{"compound": "SrGe2O5", "space_group": "Cmce", "method": "r²SCAN", "strongest infrared line [cm-1]": 662, "strongest infrared line's intensity [km/mol]": 582, "total infrared intensity [km/mol]": 5143, "highest polar longitudinal frequency [cm-1]": 897}
{"compound": "GdCuOSe", "space_group": "P4/nmm", "method": "r2SCAN and HSE06", "strongest infrared line [cm-1]": 345, "strongest infrared line's intensity [km/mol]": 1326, "total infrared intensity [km/mol]": 2489, "highest polar longitudinal frequency [cm-1]": 567}
{"compound": "calcium magnesium selenide Ca₂MgSe₃", "space_group": "Immm", "method": "r²SCAN", "strongest infrared line [cm-1]": 193, "strongest infrared line's intensity [km/mol]": 600, "total infrared intensity [km/mol]": 2158, "highest polar longitudinal frequency [cm-1]": 285}
{"compound": "MgZr(SO₄)₃", "space_group": "R3c", "method": "r²SCAN", "strongest infrared line [cm-1]": 956, "strongest infrared line's intensity [km/mol]": 5104, "total infrared intensity [km/mol]": 16794, "highest polar longitudinal frequency [cm-1]": 1341}